Calculated properties

crystal & case & theory & remark & distance from the attacked Y to the leaving O [Å] & distance from the attacked Y to the molecule's Br [Å] & distance from the molecule's Br to the transferred H [Å] & distance from the leaving O to the transferred H [Å] \\
\hline
non-crystalline Y2O3 & reaction Y-O + HBr → Y-Br + H-O of one molecule with one Y-O bond, at one 2.28 Å bond picked for a low transition state and for a low product, with the attacked Y bonded to 5 O, and the leaving O to 4 Y at angles of 92°, 92° and 132° to the bond, in the product & r2SCAN+rVV10 & a learned potential made the glass; other bonds change too; the molecule falls apart with no barrier; the attacked bond doesn't fully break & 2.47 & 3.20 & 2.72 & 1.01 \\